Simulation summary

Task: estimate the HSE06 result for phosphorus at the nitrogen position complexed with arsenic at the nitrogen position in wurtzite GaN (P6_3mc) (most stable configuration of each charge state) (remark: not checked against measurements).
Answer: lowest principal value of the elastic dipole (positive if it expands the crystal) (charge 0) 37.9 eV, middle principal value of the elastic dipole (positive if it expands the crystal) (charge 0) 39.1 eV and highest principal value of the elastic dipole (positive if it expands the crystal) (charge 0) 41.3 eV